Computed values

ordered Hf0.5Zr0.5WC2 [No. 12], neutral Hf vacancy (V_Hf), 32-atom supercell, referenced to the pure elements
functional: r2SCAN+SOC
remark: doubtful: it includes the strain energy of another functional's geometry
formation energy: 4.24 eV